Within HSE06 hybrid DFT, a substitutional Ni impurity at the Hf site in baddeleyite-type HfO2 (overall spin moment 2 μB when the defect charge is +2, 1 μB when it is +1) (remark: the same atoms are lower as another defect; the carrier changes its orbital on the way; a real capture probably passes through an excited state; the host also self-traps holes; such barriers missed their lab check, and real ones can be far lower) is found to have a hole capture barrier Eb (classical, CCD, initial charge state q = +1) of 0.13 eV.